Calculated properties

amorphous InGaO_x (In/Ga = 2/1), O atom (bonded to 3 In and 1 Ga; 2.99 Å from the defect) at interstitial H (charge -1; as a hydroxyl; nearest metals In at 2.4 Å, Ga at 2.4 Å, In at 2.6 Å, In at 2.6 Å and In at 3.1 Å) by DFT-r2SCAN (remark: such values missed their lab check; a learned potential made the glass; metals trap two of the electrons, and in HSE06 such forms are almost never as stable as charge +1; includes a lasting rearrangement of the glass) → quadrupole coupling C_Q of ¹⁷O -2.01 MHz, field-gradient asymmetry η 0.40
amorphous InZnO_x (In/Zn = 5/1), O atom (bonded to 3 In; 2.70 Å from the defect) at interstitial H (charge +1; as a hydroxyl; nearest metals In at 2.6 Å, In at 2.8 Å, In at 2.9 Å, In at 2.9 Å and In at 3.1 Å) by LAK on r²SCAN geometries (remark: such values missed their lab check; a learned potential made the glass) → quadrupole coupling C_Q of ¹⁷O 3.49 MHz
atomic N adsorbed on bare IrO2(110), coverage 0.83 per nm², reacted: NO (with O from the surface, on Ir) by r²SCAN+rVV10 (remark: this method missed its lab check; the thin slab distorts; other products may be lower) → reactive adsorption energy from the gas (negative if exothermic) -4.33 eV
Ga2O3 in the amorphous state, O atom (neighbours Ga at 1.82 Å (which has 4 O), Ga at 1.89 Å (4 O), Ga at 1.93 Å (4 O)), undefected host, quenched structure no. 5, broadening width 1 eV, energies corrected to reproduce the experimental peak in ZnO by r²SCAN with a full core hole (remark: not checked against measurements; a learned potential made the glass) → peak cross-section of the O K-edge absorption (1st of 2 peaks) 1.14 Mb, peak cross-section of the O K-edge absorption (2nd of 2 peaks) 1.19 Mb